Simulation summary

| crystal | symmetry | system | theory | avg. NN distance rNN [angstrom] | height difference between the highest and lowest nuclei in the film [angstrom] | shortest nearest-neighbor distance [angstrom] |
|---|---|---|---|---|---|---|
| VGe2 | P6222 | (0001) surface, 6.6 Å film | GGA-PBEsol | 2.566 | 4.617 | 2.480 |